DFT results

Within r2SCAN+rVV10, MoOCl<sub>4</sub> adsorbed on the clean Si-Co-Si-terminated CoSi<sub>2</sub>(111) surface (not dissociated, surface concentration 0.91E14 cm-2) (remark: partly dissociated, with a bond stretched by over 18%; at best metastable, as a reacted form is lower in r2SCAN+rVV10) is found to have a largest change in molybdenum-oxygen bond length on adsorption of 0.252 Å.